First-principles data

formula, space group, case, method, result
Ni2Cu7Sn3, "P3m1, #156", at a pressure of 10 GPa, r²SCAN, relative volume change -5.898 %
Pb4SnSTe4, "R-3m, #166", -, r²SCAN, volume 33 Å^3/atom
In3GaAs4, "Amm2, #38", +1.5% biaxial strain parallel to (001), PET-MAD-S 1.6 (machine-learned potential), E(ε) − E(0) 3.557 meV per atom; mean in-plane stress (negative in compression) 1.325 GPa
SrCaPd2Al6, "Amm2, #38", -, HSE, volume 20 Å^3/atom